Simulation summary

formula	symmetry	theory	remark	formation energy [eV/atom]
LiNaPb2Cl6	R3	PET-OMat-S+D3(BJ) (machine-learned potential)	-	-1.68
orthorhombic Hf2Nb2CN2	Imm2, orthorhombic	PET-OMAD-S (machine-learned potential)	-	-1.24
tetragonal CsAuS2	P4/mbm, tetragonal	PET-MAD-S 1.6 (machine-learned potential)	-	-0.73
tetragonal CaCuBi	P4/nmm, tetragonal	HSE06	doubtful: it includes the strain energy of another functional's geometry	-0.59